Computed values

compound  space group  case  method  result  measured
tetragonal SrPbF4  P4/nmm, tetragonal  -  DD-r²SCANH with spin-orbit coupling  calculated band gap 7.49 eV  -
Th3Si5  P-62m  -  r²SCAN+rVV10  crystallographic density Dx 8.01 g/cm^3; cohesive energy 6.05 eV per atom; density of states at the Fermi energy 0.564 per eV per atom  Th3Si5 (hexagonal, P6/mmm): density 7.91 g/cm³ (theoretical (X-ray) density)
cubic CaPd3H  Pm-3m, cubic  -  r2SCAN  crystallographic density Dx 8.51 g/cm^3; cohesive energy 3.86 eV per atom; density of states at the Fermi energy 0.264 per eV per atom  -
rhombohedral Pa3O4N2Br  R-3m, rhombohedral  (0001) facet  PBE  γ_surf 0.24 J/m²  -
H in the Mo matrix with 10 ppm Ti solute at a temperature of 250 °C  -  -  PBE  migration barrier 0.119 eV; binding energy of the trapping center 0.206 eV  -
Zr3N3Br2Cl  C2/m  -  r²SCAN+rVV10  E_f -2.03 eV per atom  -
tetragonal Ba2ZnF6  I4/mmm, tetragonal  -  r²SCAN, with faces that a learned potential relaxed and DFT didn't  E_form of a 5 nm particle from MLFF-relaxed slabs not re-relaxed in DFT -3.599 eV per atom  -
rhombohedral YCuTe2  R-3m, rhombohedral  -  r2SCAN  total magnetic moment per atom 0.00 Bohr magnetons per atom  -
orthorhombic NbRuB  Pmma, orthorhombic  -  r2SCAN  total magnetic moment per atom 0.00 Bohr magnetons per atom  -
GaN: GaN with 2 Mg, 1 O and 2 H added, and 2 Ga and 1 N removed, in charge state −1, structure f22447  -  -  Ours   (PBEsol)  total energy change from the initial state -1.65 eV  -
orthorhombic Cd2BeTe3  Imm2, orthorhombic  interstitial hydrogen atom (H_i)  the study of a defect (r²SCAN, against HSE06's band edges)  defect formation energy (DFE) with EF at the center of the band gap, under defect-favoring growth conditions 1.82 eV  -
Pt5Si  I4/mcm  (101) surface  r2SCAN  γ_surf 1.73 J/m²  -
Si: silicon with 1 N and 2 Si added, structure 55ac65  -  -  Ours   (PBEsol)  total energy change from the initial state 1.48 eV  -
tetragonal KBa2AlTe4  I-42m, tetragonal  -  r²SCAN+rVV10  total magnetic moment per atom 0.00 Bohr magnetons per atom  -
Cu/Pd(100) grown at −2% strain, 470 K and 0.65 ML s⁻¹  -  -  PBE  diffusion barrier on the terrace 0.634 eV; step-down barrier E_down 0.487 eV  -
Y3Pb  Pm-3m  (211) surface  PBE  γ_surf 0.94 J/m²  -
orthorhombic Cs2TeS3  Pnma, orthorhombic  -  HSE06  calculated minimum direct energy gap 3.34 eV  -
orthorhombic Ta2Ir3B5  Imm2, orthorhombic  -  r2SCAN  E_f -0.53 eV per atom  -
TlCuBeSe2  I-4m2  -  HSE06  calculated minimum direct energy gap 2.01 eV  -
tetragonal BaMg2Ag3  I4/mmm, tetragonal  -  r2SCAN  total magnetic moment per atom 0.00 Bohr magnetons per atom  -
monoclinic NaGe2N3  Cc, monoclinic  -  HSE06  calculated band gap 2.85 eV  -
orthorhombic Zr2Te2IBr  Pmn2_1, orthorhombic  -  r²SCAN+rVV10  average volume per atom 30.9 Å³/atom  -
monoclinic SnNOF5  Cc, monoclinic  -  r²SCAN+rVV10  total magnetic moment per atom 0.00 Bohr magnetons per atom  -
tetragonal AgAlGeSe4  I-4, tetragonal  -  an optimally tuned hybrid (PBE-based, with a spin-orbit correction)  min. direct gap minus Eg (optimally tuned hybrid DFT) 0.00 eV  -